Relaxed structures from a DFT study of Gd in place of Hf at the head-to-tail 90° domain wall on (011) in polar orthorhombic (Pca21) Hf0.5Zr0.5O2

They can include metastable forms and reference structures, such as a clean host or a free molecule. Learned potentials proposed many of the starting structures, and made any amorphous part.

The defect with the wall at one place (GdHf43O176Zr44, charge -1), relaxed in r2SCAN+rVV10:
264
Lattice="7.1427 5.2514 0 0 10.5027 0 3.5713 -0.0123 39.4817" pbc="T T T"
O 1.462 3.398 0.314
O 1.462 8.65 0.314
O 4.919 3.738 0.786
O 1.55 6.092 0.805
O 4.919 8.99 0.786
O 1.55 11.344 0.805
Zr 3.202 2.499 0.941
Zr 3.202 7.75 0.941
Zr 6.738 7.966 0.867
Zr 6.738 13.218 0.867
O 5.066 6.367 0.999
O 5.066 11.619 0.999
O 6.826 9.718 2.177
O 6.826 14.969 2.177
O 2.986 4.112 2.503
O 2.986 9.364 2.503
Hf 4.876 5.069 2.632
O 7.188 7.113 2.638
Hf 4.876 10.32 2.632
O 7.188 12.365 2.638
Hf 1.352 5.424 2.777
O 3.201 6.703 2.752
Hf 1.352 10.676 2.777
O 3.201 11.955 2.752
O 4.985 8.587 3.873
O 4.985 13.838 3.873
Zr 3.031 2.787 4.431
O 1.182 3.829 4.358
O 5.428 5.957 4.366
Zr 3.031 8.038 4.431
O 1.182 9.081 4.358
O 5.428 11.209 4.366
O 1.443 1.201 4.629
O 1.443 6.452 4.629
Zr 6.689 7.72 4.576
Zr 6.689 12.971 4.576
O 3.208 4.549 5.668
O 3.208 9.8 5.667
O 3.711 7.178 6.144
O 6.499 9.305 6.138
O 3.711 12.429 6.144
O 6.5 14.556 6.139
Hf 1.224 5.081 6.218
Hf 1.224 10.332 6.218
Hf 4.904 5.419 6.351
O 6.772 6.65 6.414
Hf 4.904 10.67 6.351
O 6.772 11.901 6.414
O 1.41 3.323 7.407
O 1.41 8.575 7.407
O 4.707 3.855 7.929
O 1.901 5.944 7.922
O 4.707 9.107 7.929
O 1.901 11.195 7.921
Zr 6.565 8.046 8.018
Zr 6.565 13.297 8.019
Zr 3.105 2.464 8.134
Zr 3.105 7.715 8.134
O 4.98 6.467 8.209
O 4.98 11.718 8.209
O 6.767 4.566 9.216
O 6.767 9.818 9.216
O 2.905 4.041 9.707
O 7.291 7.184 9.707
O 2.905 9.293 9.707
O 7.291 12.436 9.709
Hf 4.767 5.085 9.791
Hf 4.768 10.338 9.791
Hf 1.325 5.42 9.922
Hf 1.325 10.672 9.922
O 3.182 6.646 9.989
O 3.183 11.897 9.989
O 4.973 3.319 10.957
O 4.973 8.571 10.956
O 1.116 3.861 11.492
O 5.464 5.944 11.486
O 1.119 9.114 11.494
O 5.463 11.196 11.488
Zr 2.978 2.793 11.589
Zr 2.978 8.045 11.588
Zr 6.663 7.714 11.704
Zr 6.665 12.968 11.706
O 1.395 1.22 11.779
O 1.393 6.47 11.78
O 3.184 4.57 12.768
O 3.187 9.822 12.773
O 3.707 1.935 13.275
O 6.462 4.043 13.271
O 3.71 7.187 13.272
O 6.459 9.291 13.272
Hf 8.325 10.336 13.358
Hf 8.328 15.593 13.362
Hf 4.88 5.421 13.494
Hf 4.882 10.676 13.492
O 6.74 6.641 13.554
O 6.739 11.894 13.558
O 1.389 3.315 14.516
O 1.391 8.576 14.513
O 1.889 5.937 15.044
O 1.878 0.692 15.061
O 4.673 3.862 15.055
O 4.676 9.107 15.063
Zr 6.54 8.037 15.152
Zr 6.54 13.302 15.154
Zr 3.077 2.47 15.288
O 4.949 6.476 15.345
Zr 3.071 7.713 15.281
O 4.947 11.73 15.35
O 6.727 4.567 16.353
O 6.737 9.798 16.356
O 2.883 4.049 16.828
O 7.245 7.183 16.848
O 7.315 12.452 16.809
Hf 4.732 5.098 16.935
O 2.886 9.286 16.855
Hf 4.739 10.341 16.916
O 3.137 1.392 17.144
Hf 8.431 5.413 17.08
O 3.154 6.649 17.122
Hf 8.44 10.668 17.068
O 4.907 3.371 18.161
O 4.907 8.68 18.277
O 5.484 11.281 18.498
O 5.37 5.993 18.623
O 8.289 9.112 18.616
O 8.233 14.357 18.59
Zr 2.944 2.771 18.759
Zr 2.917 8.025 18.758
Zr 6.636 12.99 18.836
O 8.473 6.442 18.939
Zr 6.642 7.741 18.864
O 8.522 11.702 18.924
O 3.142 4.483 20.14
O 2.955 9.604 20.18
O 6.47 4.05 20.369
O 3.477 1.904 20.479
O 3.6 7.106 20.46
O 6.652 9.194 20.46
Hf 8.235 5.086 20.568
Hf 8.319 10.368 20.57
Gd 4.865 10.543 20.619
Hf 4.874 5.387 20.658
O 6.618 6.658 20.666
O 6.737 11.952 20.673
O 8.451 13.946 21.931
O 8.553 8.721 21.95
O 4.986 3.754 22.305
O 8.475 6.129 22.311
O 8.647 11.377 22.307
Zr 3.216 2.652 22.439
Zr 6.772 7.796 22.409
Zr 3.154 7.883 22.407
O 5.005 8.899 22.408
Zr 6.68 13.042 22.433
O 4.852 6.316 22.511
O 4.88 11.671 22.621
O 3.106 9.666 23.743
O 3.146 4.386 23.83
O 6.917 4.152 24.056
O 6.954 9.402 24.052
Hf 5.045 10.294 24.149
O 2.767 1.806 24.214
Hf 5.051 5.097 24.174
O 6.762 6.749 24.245
O 2.864 7.047 24.222
O 6.855 12.005 24.232
Hf 8.579 5.409 24.282
Hf 8.618 10.662 24.287
O 4.985 3.336 25.453
O 4.974 8.602 25.485
O 4.598 5.971 25.945
O 8.754 9.046 25.926
O 4.589 11.222 25.907
Zr 6.924 13.263 25.945
O 8.762 14.299 25.903
Zr 6.918 8.013 25.953
Zr 3.271 2.47 26.096
Zr 3.273 7.713 26.126
O 8.489 6.411 26.16
O 8.522 11.664 26.162
O 6.761 4.505 27.266
O 6.762 9.764 27.268
O 3.459 4.057 27.697
Hf 8.729 5.074 27.748
O 6.289 7.153 27.711
O 3.45 9.31 27.702
O 6.289 12.402 27.698
Hf 8.735 10.319 27.753
O 3.188 1.407 27.937
Hf 5.072 5.404 27.893
Hf 5.066 10.659 27.869
O 3.191 6.651 27.963
O 8.57 8.58 29.003
O 8.567 13.831 28.999
Zr 3.402 2.775 29.549
O 5.25 3.829 29.499
O 8.098 5.942 29.482
O 5.249 9.083 29.496
O 8.094 11.191 29.483
Zr 3.402 8.032 29.558
Zr 6.866 7.711 29.663
O 4.982 11.692 29.743
Zr 6.866 12.958 29.656
O 4.987 6.445 29.759
O 3.212 4.534 30.815
O 3.211 9.787 30.817
O 7.056 4.045 31.276
Hf 5.202 5.08 31.333
O 9.854 7.162 31.272
O 7.055 9.297 31.277
Hf 5.202 10.335 31.327
O 9.85 12.414 31.274
Hf 8.65 5.409 31.456
O 6.79 6.651 31.533
Hf 8.651 10.659 31.454
O 6.785 11.904 31.529
O 5.015 3.334 32.567
O 5.014 8.586 32.563
O 4.544 5.946 33.052
Zr 6.996 8.026 33.127
O 8.837 9.087 33.062
O 4.545 11.197 33.05
Zr 6.997 13.276 33.126
O 8.837 14.339 33.063
Zr 3.314 2.464 33.239
Zr 3.315 7.716 33.24
O 8.578 6.446 33.329
O 8.576 11.696 33.328
O 6.807 4.51 34.436
O 6.807 9.761 34.437
O 3.489 4.05 34.837
O 6.303 7.148 34.838
O 3.49 9.301 34.837
O 6.304 12.399 34.838
Hf 8.798 5.091 34.91
Hf 8.798 10.342 34.91
Hf 5.09 5.396 35.036
Hf 5.09 10.648 35.036
O 3.255 1.41 35.097
O 3.254 6.662 35.097
O 8.628 8.618 36.181
O 8.628 13.87 36.181
O 5.199 3.805 36.639
O 8.223 6.002 36.619
O 5.199 9.056 36.639
O 8.223 11.253 36.619
Zr 3.417 2.732 36.728
Zr 3.417 7.983 36.729
Zr 6.892 7.756 36.797
Zr 6.892 13.007 36.797
O 5.027 6.405 36.903
O 5.027 11.657 36.903
O 10.373 9.664 38.224
O 10.373 14.915 38.225
O 7.022 4.114 38.297
O 7.022 9.365 38.297
Hf 5.24 5.093 38.521
O 9.991 7.059 38.454
Hf 5.24 10.344 38.52
O 9.991 12.311 38.454
Hf 8.638 5.386 38.621
O 6.907 6.724 38.606
Hf 8.638 10.638 38.621
O 6.907 11.976 38.606

The defect with the wall at one place (GdHf43O176Zr44, charge -1), relaxed in r2SCAN+rVV10:
264
Lattice="7.1427 5.2514 0 0 10.5027 0 3.5713 -0.0123 39.4817" pbc="T T T"
O 1.448 3.399 0.311
O 1.447 8.65 0.311
O 4.902 3.741 0.782
O 1.541 6.091 0.803
O 4.902 8.992 0.782
O 1.541 11.343 0.803
Zr 3.186 2.498 0.941
Zr 3.186 7.75 0.941
Zr 6.722 7.97 0.864
Zr 6.722 13.221 0.864
O 5.05 6.37 0.997
O 5.05 11.621 0.997
O 6.811 9.721 2.174
O 6.811 14.972 2.174
O 2.971 4.112 2.502
O 2.971 9.363 2.502
Hf 4.861 5.07 2.63
O 7.175 7.116 2.634
Hf 4.861 10.321 2.63
O 7.175 12.367 2.634
Hf 1.337 5.425 2.775
O 3.187 6.703 2.752
Hf 1.337 10.676 2.775
O 3.187 11.954 2.752
O 4.971 8.587 3.87
O 4.971 13.839 3.87
Zr 3.017 2.787 4.43
O 1.168 3.83 4.356
O 5.415 5.957 4.364
Zr 3.018 8.039 4.43
O 1.168 9.082 4.356
O 5.415 11.209 4.363
O 1.429 1.202 4.627
O 1.429 6.454 4.627
Zr 6.675 7.721 4.574
Zr 6.675 12.972 4.574
O 3.195 4.55 5.665
O 3.195 9.801 5.665
O 3.699 7.179 6.142
O 6.487 9.305 6.136
O 3.699 12.43 6.141
O 6.487 14.556 6.136
Hf 1.211 5.082 6.216
Hf 1.211 10.333 6.216
Hf 4.891 5.419 6.349
Hf 4.891 10.671 6.349
O 6.759 6.65 6.412
O 6.759 11.902 6.412
O 1.398 3.324 7.404
O 1.398 8.575 7.404
O 4.695 3.856 7.926
O 1.889 5.944 7.92
O 4.695 9.108 7.926
O 1.889 11.195 7.919
Zr 6.553 8.046 8.016
Zr 6.553 13.297 8.017
Zr 3.093 2.464 8.132
Zr 3.093 7.715 8.133
O 4.968 6.467 8.207
O 4.968 11.719 8.207
O 6.756 4.567 9.213
O 6.755 9.818 9.213
O 2.893 4.041 9.705
O 7.281 7.185 9.705
O 2.893 9.293 9.704
O 7.281 12.436 9.706
Hf 4.756 5.085 9.789
Hf 4.756 10.337 9.789
Hf 1.313 5.421 9.92
Hf 1.313 10.672 9.92
O 3.171 6.646 9.987
O 3.172 11.897 9.987
O 4.963 3.318 10.953
O 4.962 8.57 10.951
O 1.105 3.862 11.49
O 5.455 5.943 11.483
O 1.107 9.115 11.491
O 5.455 11.195 11.485
Zr 2.967 2.794 11.586
Zr 2.966 8.046 11.586
Zr 6.652 7.713 11.702
Zr 6.654 12.967 11.704
O 1.385 1.22 11.777
O 1.383 6.471 11.778
O 3.175 4.571 12.764
O 3.177 9.825 12.767
O 3.702 1.937 13.272
O 6.449 4.04 13.267
O 3.705 7.189 13.268
O 6.446 9.288 13.269
Hf 8.313 10.334 13.356
Hf 8.317 15.591 13.36
Hf 4.87 5.421 13.492
Hf 4.873 10.676 13.489
O 6.731 6.639 13.553
O 6.731 11.893 13.556
O 1.383 3.31 14.507
O 1.384 8.569 14.499
O 1.886 5.933 15.041
O 1.875 0.689 15.057
O 4.659 3.867 15.057
O 4.659 9.112 15.061
Zr 6.529 8.04 15.15
Zr 6.53 13.304 15.152
Zr 3.07 2.465 15.281
O 4.942 6.478 15.344
Zr 3.062 7.709 15.275
O 4.941 11.731 15.347
O 6.724 4.585 16.318
O 6.737 9.816 16.316
O 2.865 4.043 16.83
O 7.246 7.193 16.846
O 7.317 12.464 16.806
Hf 4.728 5.094 16.933
O 2.857 9.278 16.851
Hf 4.73 10.332 16.91
O 3.14 1.385 17.14
Hf 8.418 5.422 17.073
O 3.156 6.637 17.12
Hf 8.426 10.676 17.057
O 4.924 3.35 18.119
O 4.92 8.631 18.19
O 5.523 11.246 18.493
O 5.418 5.958 18.634
O 8.236 9.127 18.617
O 8.161 14.374 18.589
Zr 2.932 2.798 18.732
Zr 2.904 8.043 18.73
Zr 6.627 12.969 18.844
O 8.473 6.472 18.93
Zr 6.631 7.72 18.87
O 8.514 11.728 18.915
O 3.132 4.574 19.963
O 2.966 9.715 19.962
O 6.423 4.029 20.447
O 3.665 7.186 20.444
O 3.549 1.997 20.456
Hf 8.251 5.079 20.529
O 6.576 9.194 20.464
Hf 8.307 10.354 20.523
Gd 4.837 10.593 20.618
Hf 4.843 5.409 20.652
O 6.678 6.634 20.716
O 6.78 11.937 20.713
O 8.458 13.883 21.827
O 8.5 8.672 21.892
O 4.709 3.846 22.247
O 8.86 6.002 22.24
O 8.945 11.233 22.236
Zr 6.505 13.239 22.343
Zr 3.068 2.497 22.446
Zr 3.056 7.751 22.425
Zr 6.562 7.964 22.35
O 4.779 8.996 22.362
O 4.925 6.396 22.517
O 4.95 11.743 22.631
O 6.706 4.409 23.84
O 6.728 9.665 23.891
O 2.957 4.077 24.023
O 2.925 9.343 23.959
Hf 4.723 5.109 24.145
O 7.1 7.05 24.09
Hf 4.72 10.34 24.146
O 7.191 12.338 24.059
Hf 8.449 5.367 24.243
O 3.079 6.709 24.243
Hf 8.469 10.624 24.227
O 3.028 1.437 24.26
O 4.936 3.412 25.459
O 4.912 8.674 25.491
O 4.904 6.108 25.911
O 8.583 8.954 25.933
O 4.929 11.37 25.896
O 8.587 14.212 25.917
Zr 3.171 2.525 26.01
Zr 3.167 7.759 26.028
Zr 6.769 7.93 25.978
Zr 6.776 13.166 25.962
O 8.439 6.331 26.106
O 8.467 11.576 26.095
O 6.699 4.416 27.335
O 6.701 9.674 27.343
O 3.388 4.129 27.626
O 3.381 9.38 27.631
Hf 8.636 5.064 27.737
Hf 8.639 10.314 27.739
O 3.201 1.474 27.828
O 3.196 6.721 27.843
O 6.381 7.073 27.77
O 6.398 12.318 27.763
Hf 5.038 5.411 27.87
Hf 5.034 10.667 27.858
O 8.555 8.594 29.027
O 8.553 13.846 29.029
Zr 3.357 2.765 29.525
O 5.196 3.801 29.485
O 8.147 5.964 29.492
Zr 3.357 8.021 29.531
O 5.195 9.055 29.486
O 8.147 11.213 29.495
O 4.944 6.425 29.733
Zr 6.845 7.719 29.678
O 4.944 11.676 29.724
Zr 6.847 12.967 29.675
O 3.193 4.514 30.828
O 3.192 9.768 30.829
O 7.027 4.06 31.267
Hf 5.166 5.077 31.323
O 9.861 7.154 31.269
O 7.027 9.311 31.268
Hf 5.166 10.33 31.321
O 9.859 12.407 31.271
Hf 8.639 5.407 31.454
O 6.767 6.657 31.52
Hf 8.641 10.658 31.454
O 6.764 11.908 31.519
O 5.002 3.339 32.575
O 5.002 8.591 32.573
O 4.534 5.948 33.048
O 4.534 11.199 33.047
Zr 6.974 8.026 33.126
O 8.813 9.082 33.059
Zr 6.975 13.277 33.126
O 8.814 14.334 33.059
Zr 3.298 2.467 33.233
Zr 3.298 7.719 33.234
O 8.56 6.444 33.321
O 8.56 11.695 33.321
O 6.791 4.508 34.44
O 6.791 9.759 34.441
O 3.47 4.054 34.833
O 6.293 7.145 34.836
O 3.47 9.305 34.833
O 6.293 12.396 34.836
Hf 8.779 5.093 34.908
Hf 8.779 10.345 34.908
Hf 5.072 5.395 35.033
Hf 5.072 10.647 35.032
O 3.239 1.414 35.09
O 3.239 6.665 35.09
O 8.612 8.622 36.181
O 8.612 13.873 36.181
O 5.179 3.803 36.635
O 8.214 6.007 36.617
O 5.179 9.054 36.635
O 8.214 11.258 36.617
Zr 3.398 2.731 36.726
Zr 3.398 7.982 36.726
Zr 6.875 7.759 36.795
Zr 6.875 13.01 36.794
O 5.011 6.404 36.898
O 5.011 11.656 36.898
O 10.356 9.662 38.225
O 10.356 14.914 38.225
O 7.005 4.119 38.29
O 7.005 9.37 38.29
Hf 5.222 5.094 38.518
O 9.98 7.057 38.454
Hf 5.223 10.345 38.518
O 9.98 12.309 38.454
Hf 8.622 5.388 38.619
O 6.893 6.729 38.603
Hf 8.622 10.64 38.619
O 6.893 11.98 38.603
